| formula | symmetry | system | functional | remark | result | measured |
|---|---|---|---|---|---|---|
| tetragonal ordered PbHf<sub>0.5</sub>Ti<sub>0.5</sub>O<sub>3</sub> | No. 107 | Bi<sub>Pb</sub> center, 12.5% Bi | PBE | doubtful: the moment doesn't fit the electron count, so bands are partly filled on this k-mesh | calculated largest gap near E<sub>F</sub> 2.223 eV; calculated ε(lowest unoccupied) − ε(highest occupied) 0.000 eV | - |
| tetragonal TiWRh<sub>2</sub>(110) slab | No. 123 | 7.9 Å film | rev-vdW-DF2 | - | density of electronic states g(E) within roughly 0.2 eV on either side of the Fermi level 1.013 states/eV per atom | - |
| orthorhombic ordered W<sub>0.75</sub>Mo<sub>0.25</sub>S<sub>2</sub> | No. 25 | neutral V<sub>W</sub> center (site 2 of 3), 24-atom cell | HSE06 | - | calculated ε(lowest unoccupied) − ε(highest occupied) 0.109 eV | - |
| cubic ThSc<sub>3</sub>As<sub>4</sub> | No. 221 | Ta<sub>Th</sub> center, 1 in 4 | rev-vdW-DF2 | doubtful: it includes the strain energy of another functional's geometry | energy of substitution 1.39 eV | - |
| δ2-MoN | - | - | PBEsol | - | formation enthalpy -0.33 eV per atom | MoN (phase not stated): formation enthalpy = -17 kcal/mol |
| tetragonal Bi<sub>2</sub>O<sub>2</sub>Se | No. 139 | neutral Se<sub>i</sub> center, 25-atom cell | PBEsol+D3(BJ) | - | calculated largest gap near E<sub>F</sub> 0.686 eV; calculated ε(lowest unoccupied) − ε(highest occupied) 0.686 eV | - |
| triclinic AuH<sub>4</sub>CoO<sub>4</sub> | No. 2 | - | rVV10 | doubtful | density of electronic states g(E) within roughly 0.2 eV on either side of the Fermi level 0.196 states/eV per atom; degree of spin polarisation around E<sub>F</sub> -65.61 % | - |
| orthorhombic CoPdNiSi<sub>6</sub>(100) slab | No. 44 | 5.7 Å film | PBEsol | doubtful | density of electronic states g(E) within roughly 0.2 eV on either side of the Fermi level 0.554 states/eV per atom | - |
| hexagonal HfMoN<sub>2</sub> | No. 187 | neutral Hf<sub>Mo</sub> center, 36-atom cell, from the pure elements | PBEsol | doubtful | formation enthalpy -4.15 eV | - |
| trigonal ordered InSe<sub>0.75</sub>S<sub>0.25</sub> | No. 156 | Cl<sub>S</sub> center, 1 in 4 | LDA | doubtful: it includes the strain energy of another functional's geometry | energy of substitution 0.34 eV | - |
| orthorhombic ordered Si<sub>0.5</sub>Ge<sub>0.5</sub> | No. 62 | - | HSEsol | doubtful: the step to a band edge, which was taken from another method's bands, may not hold here | calculated bandgap 0.83 eV | Si0.5Ge0.5 (alloy, amorphous): optical gap = 1.43 eV (film, hydrogenated a-Si,Ge:H, about 50 at.% Ge, magnetron sputtered, Tauc plot) |
| 1T-PtSe<sub>2</sub> | - | atomically thin sheet, 5 layers | LDA | - | density of electronic states g(E) within roughly 0.2 eV on either side of the Fermi level 0.217 states/eV per atom | - |
| hexagonal Au<sub>2</sub>AgSn | No. 187 | As<sub>Sn</sub> center, 1 in 8 | LDA | - | density of electronic states g(E) within roughly 0.4 eV on either side of the Fermi level 0.447 states/eV per atom | - |
| Ti2C | Fd-3m | neutral C vacancy, 24-atom cell, C-rich | PET-MAD-S 1.6 (machine-learned potential) | - | formation enthalpy 3.29 eV | - |
| hexagonal Ni<sub>6</sub>PSn<sub>2</sub> | No. 189 | - | PET-OMat-S (machine-learned potential) | - | formation enthalpy -0.29 eV per atom | - |
| chalcopyrite-type ZnGeP<sub>2</sub>(110) slab | - | 5.8 Å film | LDA | doubtful: it includes the strain energy of another functional's geometry | surface formation energy 1.02 J m-2 | - |